| formula | case | method | remark | shortest bond length Hf-O [Å] | longest bond length Hf-O [Å] | shortest bond length Hf-F [Å] | longest bond length Hf-F [Å] | bond length Hf-H [Å] |
|---|---|---|---|---|---|---|---|---|
| monoclinic HfO2 (-111) surface after fluorination (18.3 × 10¹⁴ F atoms/cm²) | surface Hf atom (bonded to 3 O, 4 F and H; 2.2 Å below the adsorbate-free surface's top heavy atom) beside intact adsorbed Si2H6, coverage 0.76 × 10¹⁴ cm⁻² | r²SCAN+rVV10 | the surface is metastable, as it has a lower form | 1.96 | 2.25 | 2.03 | 2.37 | 2.27 |